When the reaction O-H* + HfCl4 → O-HfCl3* + HCl at a full inhibitor layer of butanethiol (bound by BuSH + OH* → C4H9S* + H2O; 3.0 per nm²) on hydroxylated monoclinic ZrO2(-111) facet bearing 4.5 bridging OH groups per square nanometer (1.33 nm² slab cell, gas phase at 10 Pa) is calculated with transition-state theory on ωB97M-V//r²SCAN+rVV10 (remark: not checked against measurements; from a constrained structure, not a true saddle; the products lie above the transition state; with estimated vibrations), the k_B T² d ln k/dT for the reaction from the adsorbed state at 250 °C is 1.28 eV, the log10 k_fwd (k_fwd in s⁻¹, adsorbed reactant) at 250 °C is 0.8 and the log10 of the reactive sticking coefficient at 250 °C is 0.0.

When the reaction [C6H13S]* + Ru(tmm)(CO)3 → [C6H13S]Ru(tmm)(CO)2* + CO (Ru(tmm)(CO)3 = tricarbonyl(trimethylenemethane)ruthenium) at a full inhibitor layer of hexanethiol (bound by HexSH → C6H13S* + ½ H2; 6.1 per nm²), less one molecule per cell, on bare Cu(111) (1.48 nm² cell, gas at 10 Pa) is calculated with transition-state theory on optB88-vdW//r²SCAN+rVV10 (remark: not checked against measurements; a structure isn't fully relaxed; from a constrained structure, not a true saddle; with estimated vibrations), the k_B T² d ln k/dT for the reaction from the adsorbed state at 250 °C is 3.45 eV, the log10 k_fwd (k_fwd in s⁻¹, adsorbed reactant) at 250 °C is -20.2 and the log10 of the reactive sticking coefficient at 250 °C is -31.7.

We ran transition-state theory on HSE06-D3(BJ)//r²SCAN+rVV10 on the reaction O-H* + HfCl4 → O-HfCl3* + HCl at a full inhibitor layer of bis(dimethylamino)dimethylsilane (bound by SiMe2(NMe2)2 + H* → SiC4H12N* + C2H7N; 1.8 per nm²) on a-Al2O3 (7.2 OH/nm²) (1.11 nm² slab cell, gas phase at 10 Pa) (remark: not checked against measurements; a lower path may exist; from a constrained structure, not a true saddle; one patch of a glass that a learned potential made; the slab has a lower form; the top may be a constrained point on the way into the layer; with estimated vibrations) and found that its k_B T² d ln k/dT for the reaction from the adsorbed state at 250 °C is 1.20 eV, its log10 k_fwd (k_fwd in s⁻¹, adsorbed reactant) at 250 °C is 2.8 and its log10 of the reactive sticking coefficient at 250 °C is -1.3.

When the reaction [C6H5N]H* + Hf(NEtMe)4 → [C6H5N]Hf(NEtMe)3* + HNEtMe (Hf(NEtMe)4 = tetrakis(ethylmethylamido)hafnium) at a full inhibitor layer of aniline (bound by aniline + OH* → C6H6N* + H2O; 4.2 per nm²), less one molecule per cell, on a-HfO2 (6.7 OH/nm²) (1.19 nm² slab cell, gas phase at 10 Pa) is calculated with transition-state theory on rev-vdW-DF2//r²SCAN+rVV10 (remark: not checked against measurements; crowded by its periodic images; one patch of a glass that a learned potential made; with estimated vibrations), the k_B T² d ln k/dT for the reaction from the adsorbed state at 250 °C is 1.00 eV and the log10 k_fwd (k_fwd in s⁻¹, adsorbed reactant) at 250 °C is 3.3.

When the reaction Ta(NtBu)(NMe2)3 → C10H26N4Ta* + H* (by C-H scission; Ta(NtBu)(NMe2)3 = (tert-butylimido)tris(dimethylamido)tantalum) at a full inhibitor layer of aniline (bound by aniline → C6H6N* + ½ H2; 1.9 per nm²) on clean (0001) surface of ruthenium (1.57 nm² slab cell, gas phase at 10 Pa) is calculated with transition-state theory on rev-vdW-DF2//r²SCAN+rVV10 (remark: not checked against measurements; with estimated vibrations), the k_B T² d ln k/dT for the reaction from the adsorbed state at 250 °C is 0.51 eV, the log10 k_fwd (k_fwd in s⁻¹, adsorbed reactant) at 250 °C is 3.9, the log10 of the rate constant of the reverse reaction in s⁻¹ at 250 °C is 6.9 and the log10 of the reactive sticking coefficient at 250 °C is -7.9.

When the reaction Ru(tmm)(CO)3 → C7H5O3Ru* + H* (by C-H scission; Ru(tmm)(CO)3 = tricarbonyl(trimethylenemethane)ruthenium) at a full inhibitor layer of trimethoxy(propyl)silane (bound by Si(nPr)(OMe)3 → SiC5H13O2* + CH2O* + ½ H2; 2.0 per nm²), less one molecule per cell, on clean (110) surface of tungsten (1.48 nm² slab cell, gas phase at 10 Pa) is calculated with transition-state theory on r²SCAN+rVV10 (remark: not checked against measurements; the reference layer relaxed to a lower form; with estimated vibrations), the k_B T² d ln k/dT for the reaction from the adsorbed state at 250 °C is 0.14 eV, the log10 A (s⁻¹), reaction from the adsorbed state, 250 °C is 13.1, the log10 k_fwd (k_fwd in s⁻¹, adsorbed reactant) at 250 °C is 11.8, the log10 of the rate constant of the reverse reaction in s⁻¹ at 250 °C is 4.9 and the log10 of the reactive sticking coefficient at 250 °C is 0.0.

We ran transition-state theory on HSE06-D3(BJ)//r²SCAN+rVV10 on the reaction O-H* + MoO2Cl2 → O-MoO2Cl* + HCl at a full inhibitor layer of 2,2,6,6-tetramethyl-3,5-heptanedione (enol) (bound by Hthd + OH* → C11H19O2* + H2O; 1.4 per nm²) on a-SiO2 (4.1 OH/nm²) (1.45 nm² slab cell, gas phase at 10 Pa) (remark: not checked against measurements; one patch of a glass that a learned potential made; the reference layer relaxed to a lower form; the slab has a lower form; with estimated vibrations) and found that its k_B T² d ln k/dT for the reaction from the adsorbed state at 400 °C is 0.88 eV, its log10 k_fwd (k_fwd in s⁻¹, adsorbed reactant) at 400 °C is 6.7, its log10 of the rate constant of the reverse reaction in s⁻¹ at 400 °C is 10.1 and its log10 of the reactive sticking coefficient at 400 °C is -5.6.

When the reaction N-H* + HfCl4 → N-HfCl3* + HCl at a full inhibitor layer of pivalic acid (bound by tBuCOOH + NH2* → C5H9O2* + NH3; 3.4 per nm²), less one molecule per cell, on amorphous Si3N4 with 4.3×10¹⁴ cm⁻² NH2 and 4.3×10¹⁴ cm⁻² NH (1.16 nm² slab cell, gas phase at 10 Pa) is calculated with transition-state theory on optB88-vdW//r²SCAN+rVV10 (remark: not checked against measurements; from a constrained structure, not a true saddle; its edge-sharing tetrahedra may be unusually reactive; one patch of a glass that a learned potential made; the slab has a lower form; the true top may be higher; with estimated vibrations), the k_B T² d ln k/dT for the reaction from the adsorbed state at 250 °C is 1.85 eV, the log10 k_fwd (k_fwd in s⁻¹, adsorbed reactant) at 250 °C is -4.7 and the log10 of the reactive sticking coefficient at 250 °C is -10.5.

When the reaction Ru(EtCp)2 → C14H17Ru* + H* (by C-H scission, and then H2O leaves to the gas; Ru(EtCp)2 = bis(ethylcyclopentadienyl)ruthenium) at a full inhibitor layer of acetylacetone (enol) (bound by Hacac + OH* → C5H7O2* + H2O; 2.8 per nm²), less one molecule per cell, on native oxide of Co metal (wurtzite CoO(0001) model, 5.7 bridging OH groups per nm²) (1.40 nm² slab cell, gas phase at 10 Pa) is calculated with transition-state theory on r²SCAN+rVV10 (remark: not checked against measurements; an unconfirmed saddle; with estimated vibrations), the k_B T² d ln k/dT for the reaction from the adsorbed state at 250 °C is 1.09 eV, the log10 A (s⁻¹), reaction from the adsorbed state, 250 °C is 12.8, the log10 k_fwd (k_fwd in s⁻¹, adsorbed reactant) at 250 °C is 2.3, the log10 of the rate constant of the reverse reaction in s⁻¹ at 250 °C is 12.1 and the log10 of the reactive sticking coefficient at 250 °C is -11.9.

When the reaction O-H* + SiCl4 → O-SiCl3* + HCl on amorphous Si2N2O surface terminated with 1.7 NH2, 3.4 OH and 3.4 NH groups per nm² (1.18 nm² slab cell, gas phase at 10 Pa) is calculated with transition-state theory on optB88-vdW//r²SCAN+rVV10 (remark: r2SCAN+rVV10 missed its lab check on sticking probabilities; its edge-sharing tetrahedra may be unusually reactive; one patch of a glass that a learned potential made; the slab has a lower form; with estimated vibrations), the k_B T² d ln k/dT for the reaction from the adsorbed state at 250 °C is 0.48 eV, the log10 k_fwd (k_fwd in s⁻¹, adsorbed reactant) at 250 °C is 6.5, the log10 of the rate constant of the reverse reaction in s⁻¹ at 250 °C is 6.1 and the log10 of the reactive sticking coefficient at 250 °C is -4.9.

We ran transition-state theory on optB88-vdW//r²SCAN+rVV10 on the reaction RuO4 → RuO3* + O* at a full inhibitor layer of 1,2,4-triazole (bound by triazole → C2H2N3* + ½ H2; 5.6 per nm²), less one molecule per cell, on clean TiN (100) facet (1.78 nm² slab cell, gas phase at 10 Pa) (remark: not checked against measurements; from a constrained structure, not a true saddle; with estimated vibrations) and found that its k_B T² d ln k/dT for the reaction from the adsorbed state at 250 °C is 0.64 eV, its log10 k_fwd (k_fwd in s⁻¹, adsorbed reactant) at 250 °C is 7.0, its log10 of the rate constant of the reverse reaction in s⁻¹ at 250 °C is 11.2 and its log₁₀ of the forward reaction rate per surface site (s⁻¹) at 250 °C, back reaction ignored is 4.3.

When the reaction O-H* + MoCl5 → O-MoCl4* + HCl at a full inhibitor layer of 3-hexyne (bound by hexyne + H* → C6H11*; 2.7 per nm²), less one molecule per cell, on amorphous MoO3 with 4.1 × 10¹⁴ OH/cm² (model of Mo native oxide) (1.46 nm² slab cell, gas phase at 10 Pa) is calculated with transition-state theory on HSE06-D3(BJ)//r²SCAN+rVV10 (remark: not checked against measurements; from a constrained structure, not a true saddle; one patch of a glass that a learned potential made; the constraint may raise the top; the products lie above the transition state; with estimated vibrations), the k_B T² d ln k/dT for the reaction from the adsorbed state at 400 °C is 0.67 eV, the log10 k_fwd (k_fwd in s⁻¹, adsorbed reactant) at 400 °C is 9.7 and the log10 of the reactive sticking coefficient at 400 °C is -5.6.

When the reaction SiH2(NEt2)2 → SiH(NEt2)2* + H* (SiH2(NEt2)2 = bis(diethylamino)silane) at a full inhibitor layer of (dimethylamino)trimethylsilane (bound by SiMe3(NMe2) → SiC5H14N* + ½ H2; 2.0 per nm²) on clean (110) surface of molybdenum (1.54 nm² slab cell, gas phase at 10 Pa) is calculated with transition-state theory on optB88-vdW//r²SCAN+rVV10 (remark: not checked against measurements; from a constrained structure, not a true saddle; the inhibitors move aside, over an unknown barrier; the top may be a constrained point on the way into the layer; with estimated vibrations), the k_B T² d ln k/dT for the reaction from the adsorbed state at 250 °C is 0.72 eV, the log10 k_fwd (k_fwd in s⁻¹, adsorbed reactant) at 250 °C is 5.1, the log10 of the rate constant of the reverse reaction in s⁻¹ at 250 °C is -0.6 and the log10 of the reactive sticking coefficient at 250 °C is -7.3.

When the reaction O-H* + Ru(tmm)(CO)3 → O-Ru(CO)3(tmm·H)* (Ru(tmm)(CO)3 = tricarbonyl(trimethylenemethane)ruthenium) on a-WO3 with 4.1 OH/nm² (W native oxide model) (1.46 nm² slab cell, gas phase at 10 Pa) is calculated with transition-state theory on optB88-vdW//r²SCAN+rVV10 (remark: r2SCAN+rVV10 missed its lab check on sticking probabilities; one patch of a glass that a learned potential made), the k_B T² d ln k/dT for the reaction from the adsorbed state at 250 °C is 0.86 eV, the log10 k_fwd (k_fwd in s⁻¹, adsorbed reactant) at 250 °C is 4.3, the log10 of the rate constant of the reverse reaction in s⁻¹ at 250 °C is 1.9 and the log₁₀ of the forward reaction rate per surface site (s⁻¹) at 250 °C, back reaction ignored is -1.6.

We ran transition-state theory on rev-vdW-DF2//r²SCAN+rVV10 on the reaction Hf(NMe2)4 → C8H23HfN4* + H* (by C-H scission; Hf(NMe2)4 = tetrakis(dimethylamido)hafnium) at a full inhibitor layer of acetic acid (bound by AcOH → C2H3O2* + H*; 3.2 per nm²), less one molecule per cell, on bare C54-TiSi2(001) (1.57 nm² cell, gas at 10 Pa) (remark: not checked against measurements; the slab has a lower form; with estimated vibrations) and found that its k_B T² d ln k/dT for the reaction from the adsorbed state at 250 °C is 1.08 eV, its log10 k_fwd (k_fwd in s⁻¹, adsorbed reactant) at 250 °C is 2.7, its log10 of the rate constant of the reverse reaction in s⁻¹ at 250 °C is 10.5 and its log10 of the reactive sticking coefficient at 250 °C is -7.6.

We ran transition-state theory on rev-vdW-DF2//r²SCAN+rVV10 on the reaction [C6H6N]* + HfCl4 → Cl* + [C6H6N]HfCl3 at a full inhibitor layer of aniline (bound by aniline + OH* → C6H6N* + H2O; 4.3 per nm²), less one molecule per cell, on a-InGaZnO4 (6.9 OH/nm²) (1.16 nm² slab cell, gas phase at 10 Pa) (remark: not checked against measurements; from a constrained structure, not a true saddle; one patch of a glass that a learned potential made; the slab has a lower form; with estimated vibrations) and found that its k_B T² d ln k/dT for the reaction from the adsorbed state at 250 °C is 1.00 eV, its log10 k_fwd (k_fwd in s⁻¹, adsorbed reactant) at 250 °C is 3.5, its log10 of the rate constant of the reverse reaction in s⁻¹ at 250 °C is 10.5 and its log10 of the reactive sticking coefficient at 250 °C is -5.5.